{"formula": "Hf0.25Zr0.75O2 in the polar orthorhombic phase (space group Pca2_1, No. 29) with uncompensated V_O on 4.69% of O sites", "case": "zero stress, one Zr24Hf8O61 SQS supercell, coherent switching, oxygen moving across the cation planes, Pbcm pathway", "xc": "HSE06 on r2SCAN+rVV10 geometries", "theoretical energy gap (at the transition state) [eV]": 2.51}
{"formula": "rutile modification of TiO2", "case": "(111) film, 50% of the mismatch with RhO2 accommodated elastically, space group C2/m", "xc": "DD-PBE0 on r2SCAN+rVV10 geometries", "remark": "not checked against measurements; its symmetry isn't settled", "theoretical energy gap [eV]": 3.02}
{"formula": "ZnO (wurtzite)", "case": "(0001) film, ε_xx = ε_yy = 0%", "xc": "HSE06 on r2SCAN+rVV10 geometries", "remark": "this method missed its lab check", "theoretical energy gap [eV]": 2.57}
{"formula": "layered perovskite Sr2TiO4 (Ruddlesden-Popper type) with Ba occupying 1 of the Sr sites in every 4 formula units", "case": "fully relaxed, space group P4mm", "xc": "HSE06 on r2SCAN+rVV10 geometries", "remark": "not checked against measurements", "theoretical energy gap [eV]": 3.52}